Computed values

With r²SCAN+rVV10, we obtain for trisilylamine adsorbed on bare Rh(111) (coverage 1.01 per nm², reacted: split into Si3NH3 (on Rh) and 6 × H (on Rh), 6 Si-H bonds opened) a nonlocal vdW term of the adsorption energy of -0.91 eV.
With r²SCAN+rVV10, we obtain for OH on the (100)-(2×1) face of diamond with one H per dimer atom (coverage 0.99 per nm², reacted: OH2 (with H from the surface, unbound)) a nonlocal vdW term of the adsorption energy of -0.07 eV.
With r²SCAN+rVV10, we obtain for SOCl2 adsorbed on the bare (111) facet of Cu (coverage 1.14 per nm², reacted: split into SO (on Cu) and 2 × Cl (on Cu), 2 S-Cl bonds opened) a nonlocal vdW term of the adsorption energy of -0.53 eV.
With r²SCAN+rVV10, we obtain for SOCl2 on bare C54-phase TiSi2(001) (coverage 0.64 per nm², reacted: split into S (on Si and Ti), O (on Si and Ti) and 2 × Cl (on Ti), 1 S-O and 2 S-Cl bonds opened) (remark: the thin slab distorts; the surface is metastable, as it has a lower form) a nonlocal vdW term of the adsorption energy of -0.39 eV.
Calculations on atomic H adsorbed on hydroxylated wurtzite ZnO(10-10), with 3.0 terminal OH, 3.0 bridging OH and 3.0 H2O per nm² (coverage 0.75 per nm²) with r²SCAN+rVV10 (remark: a self-trapped state could be lower; the gap nearly closes, so it's sensitive to the cell and method) yield a nonlocal vdW term of the adsorption energy of -0.05 eV, an adsorption-induced change in zero-point energy of 0.32 eV and a highest harmonic wavenumber of the adsorbate of 3520 cm-1.
Calculations on O3 on W(110) precovered with 0.5 ML O in threefold hollow sites, (2×1) cell (coverage 0.88 per nm², reacted: split into 3 × O (on W), 2 O-O bonds opened) with r²SCAN+rVV10 yield a nonlocal vdW term of the adsorption energy of -0.37 eV.
With r²SCAN+rVV10, we obtain for adsorbed RuO4 on unpassivated Si(100) with a p(2×2) buckled-dimer reconstruction (coverage 0.85 per nm², reacted: 4 of its O on 1 Si, inserted into a surface bond, and in the surface 1 Si-Si bond opened) a nonlocal vdW term of the adsorption energy of -0.31 eV.
With r²SCAN+rVV10, we obtain for HCl/c-TaN(100), clean surface, distorted (coverage 0.65 per nm², reacted: split into Cl (on Ta) and H (on Ta), 1 Cl-H bond opened) (remark: the thin slab distorts; the surface is metastable, as it has a lower form) a nonlocal vdW term of the adsorption energy of -0.15 eV.